{"compound": "the fcc Ir(111) / 4 atomic planes of rock-salt TaC(001) / fcc Ir(111) junction", "system": "listed from the bottom up, matched at 15:10:15 surface cells, strained by up to 2.4%, each crystal's close-packed rows turned from the last one's by 4° then 4°, the two leads aligned", "method": "r²SCAN + Landauer transport", "remark": "this method missed its lab check on sharp joins of pure metals; an idealized interface", "RA [fΩ m²]": 3.17, "mean electron reflection probability [%]": 85.6, "specific Landauer conductance (per unit area) [×10¹⁵ S/m²]": 0.2699}
{"compound": "HF-adsorbed GaAs(110) (surface density 6.7 HF nm⁻², no preadsorbed species)", "system": "1.35 nm² slab cell", "method": "r²SCAN+rVV10", "mean Bader charge before modification of surface Ga bonded to 1 F of the added atoms [e]": 0.68, "mean net atomic charge (Bader) after modification, surface Ga with 1 added F neighbors [e]": 1.18, "mean interatomic distance, prior to modification, along the Ga–As back bonds that stay intact, for surface Ga binding 1 added F [Å]": 2.416, "mean Ga–As back-bond length after modification, intact back bonds of surface Ga bonded to 1 added F [Å]": 2.433}